DFT (r2SCAN) gives YScZr2N4 (P4/mmm) a density of 6.20 g/cm³, an energy above competing phases of 40 meV/atom, a cohesive energy of 6.83 eV/atom and a states at Fermi level of 0.21 per eV per atom. DFT (r2SCAN) predicts that Ti2NbGaH (P4/mmm) has a density of 6.39 g/cm³, a cohesive energy of 4.60 eV/atom and a states at Fermi level of 0.815 per eV per atom. In experiments on HgCl2 (Pnma), the density is 5.42 g/cm³ (293 K) and the cohesive energy is 125.8 kcal/mol (298 K). DFT (r2SCAN) gives HgCl2 (mercury(II) chloride) (P42/mnm) a density of 5.21 g/cm³, an energy above competing phases of 8 meV/atom and a cohesive energy of 1.81 eV/atom. DFT (r2SCAN) predicts that Mn2Fe3Co4 (I4/mmm) has a density of 8.03 g/cm³, an energy above competing phases of 14 meV/atom, a cohesive energy of 4.59 eV/atom and a states at Fermi level of 0.26 per eV per atom. r2SCAN+D4 gives Bi2Ge3Se6 (Cm) a density of 6.47 g/cm³ and an energy above competing phases of 39 meV/atom. r2SCAN+rVV10 gives Cs2HgSiTe4 (I-42m) a density of 5.54 g/cm³, an energy above competing phases of 6 meV/atom and a cohesive energy of 2.80 eV/atom. r2SCAN+D4 gives ordered Zr0.5Ti0.5Te2 (P-3m1) a density of 6.11 g/cm³, an energy above competing phases of 11 meV/atom and a states at Fermi level of 0.33 per eV per atom. DFT (r2SCAN) gives CrBeC2 (I-42d) a density of 3.61 g/cm³, an energy above competing phases of 774 meV/atom, a cohesive energy of 4.96 eV/atom and a states at Fermi level of 0.04 per eV per atom. As measured, RuSi (Pm-3m) has a density of 8.5 g/cm³ (β, B2). DFT (r2SCAN) predicts that CsCl-type ruthenium monosilicide (Pm-3m) has a density of 8.67 g/cm³, an energy above competing phases of 10 meV/atom, a cohesive energy of 6.13 eV/atom and a states at Fermi level of 0.12 per eV per atom. r2SCAN+U gives CrGeAsO6 (P42nm) a density of 5.78 g/cm³ and an energy above competing phases of 10 meV/atom. r2SCAN+rVV10 predicts that SrPb4Se5 (I4/mmm) has a density of 7.44 g/cm³, an energy above competing phases of 4 meV/atom and a cohesive energy of 3.80 eV/atom. r2SCAN+rVV10 predicts that LiSc3S4 (R-3m) has a density of 3.19 g/cm³, an energy above competing phases of 26 meV/atom, a cohesive energy of 5.42 eV/atom and a states at Fermi level of 0.38 per eV per atom.